Simulation summary

When a freestanding (001)-oriented tetragonal Hf<sub>0.5</sub>Zr<sub>0.5</sub>O<sub>2</sub> (P42/nmc) thin film with a thickness of 6 cation layers (indexing cell: 3.6 × 3.6 × 5.2 Å, cation order: alternating Hf/Zr planes, HCl coverage: 1 per 26 Å² cell on each face) is calculated with r2SCAN+rVV10 (remark: not checked against measurements; the film left that phase as it relaxed, and what it became depends on the search), the change from the bulk in the spacing between cation layers 1 and 2 (counted from the surface, mean of both faces) is 1.3 %, the change from the bulk in the spacing between cation layers 2 and 3 (counted from the surface, mean of both faces) is 2.5 % and the change from the bulk in the spacing between cation layers 3 and 4 (counted from the surface, mean of both faces) is 1.9 %.

We ran r2SCAN+rVV10 on a freestanding (011)-oriented HfO<sub>2</sub> thin film 8 cation layers thick, cut from the ferroelectric orthorhombic Pca2_1 phase (polar axis along c, 1 O per surface replaced by 2 F each, per 37 Å² cell) (remark: not checked against measurements; it may have no barrier to the lower form; only metastable) and found that its change from the bulk in the spacing between cation layers 1 and 2 (counted from the polarization's positive face) is -17.4 %, its change from the bulk in the spacing between cation layers 2 and 3 (counted from the polarization's positive face) is 10.5 %, its change from the bulk in the spacing between cation layers 3 and 4 (counted from the polarization's positive face) is -4.2 %, its change from the bulk in the spacing between cation layers 4 and 5 (counted from the polarization's positive face) is 6.2 %, its change from the bulk in the spacing between cation layers 5 and 6 (counted from the polarization's positive face) is -4.6 % and its change from the bulk in the spacing between cation layers 6 and 7 (counted from the polarization's positive face) is 18.5 %.

We ran r2SCAN+rVV10 on a substrate-free ZrO<sub>2</sub> film 8 cation layers thick, cut parallel to the (-101) plane of the monoclinic P21/c crystal (O → NH substitution, 3 per 35 Å² on each side) (remark: not checked against measurements) and found that its change from the bulk in the spacing between cation layers 1 and 2 (counted from the surface, mean of both faces) is -20.4 %, its change from the bulk in the spacing between cation layers 2 and 3 (counted from the surface, mean of both faces) is 2.1 %, its change from the bulk in the spacing between cation layers 3 and 4 (counted from the surface, mean of both faces) is 1.5 % and its change from the bulk in the spacing between cation layers 4 and 5 (counted from the surface, mean of both faces) is 0.7 %.